First-principles data

revPBE gives ordered Ga0.5Al0.5As (P3m1, no. 156) an atomic volume of 24.2 A^3/atom.

SevenNet-l3i5 (machine-learned potential) gives Pd2 Pt1 (P-3m1, no. 164) an E_form of -0.02 eV atom⁻¹.

Stillinger-Weber (force field) gives Cd1 Hg1 Te3 Zn1 (P3m1, no. 156) a bulk modulus K of 46 GPa.

DFT-r2SCAN predicts that Al1 As3 Ga2 (I-4m2, no. 119) (ε_biax = +3% in the (001) plane) has a calculated minimum direct band gap of 0.912 eV.